r2SCAN+rVV10 gives YB12 (100) (Fm-3m) on a MgS (100) (Fm-3m) substrate a minimum interfacial distance of 2.02 Å and an interface dipole of 1.37 eV.
r2SCAN+rVV10 with HSE06 band edges gives a WSTe/ZrS2 heterobilayer (remark: unreliable, as it has next to no gap; this method failed a lab check: barrier for holes) a valence band offset (ZrS2 relative to WSTe) of -1.78 eV.